Within DFT-PBEsol, ordered In₁.₅Ga₀.₅O₃ [R3, no. 146] (-1.2% biaxial strain in the (11-20) plane) is found to have a cell volume per atom of 12 Å³ per atom.
Within DFT-r2SCAN, ordered CdSe₀.₅Te₀.₅ [P-6m2, no. 187] (at 1.5 GPa) is found to have a density of states within about 0.2 eV of the Fermi energy of 0.090 states/eV per atom.
Within PBEsol+SOC, a sheet of CuMgAsBr (remark: doubtful) is found to have a WF of 5.4 eV.
Within DFT-PBE, ordered Cd₀.₂Mg₀.₈S₀.₈Te₀.₂ [R3m, no. 160] (+2% biaxial strain in the (0001) plane) is found to have a strain along the (0001) plane normal of -1.581 %.
Within HSE06@PBE, KNbSe₂ [P6₃/mmc, no. 194] (-2% biaxial strain in the (0001) plane) is found to have a computed Eg (direct) of 1.696 eV.
Within DFT-r2SCAN, LaRh₃ [R-3m, no. 166] (at 12 GPa) is found to have a density of states within about 0.4 eV of the Fermi energy of 0.813 states/eV per atom.
Within DFT-r2SCAN, La₃TiO₆ [P-62m, no. 189] is found to have a cell volume per atom of 20 Å³ per atom.
Within revPBE, W₂BSi [P-6m2, no. 187] is found to have a density of states within about 0.2 eV of the Fermi energy of 0.619 states/eV per atom and a Fermi velocity averaged over the Fermi surface of 3.606 10⁵ m/s.
Within DFT-PBE, B2 MgSc [Pm-3m] is found to have a density of states within about 0.2 eV of the Fermi energy of 1.239 states/eV per atom and a Fermi velocity averaged over the Fermi surface of 3.197 10⁵ m/s.
Within r²SCAN+rVV10, ordered W₀.₇₅Mo₀.₂₅Te₂ [P-6m2, no. 187] is found to have a cell volume per atom of 26 Å³ per atom.
ordered Ge₀.₅Sn₀.₅O₂ [Cmmm, no. 65] (+3% uniaxial strain along [010]) was studied in HSE06@PBE, where its computed Eg (direct) equals 2.601 eV.
AuLiGa [F-43m] was studied in DFT-PBEsol, where its elastic stiffness c44 equals 4.23 GPa, its polycrystalline Poisson's ratio ν (Hill average) equals 0.467, its polycrystalline longitudinal sound velocity equals 2.896 km s⁻¹, its transverse sound velocity vt of the polycrystalline aggregate equals 0.726 km s⁻¹ and its Debye temperature (elastic) equals 94.04 K.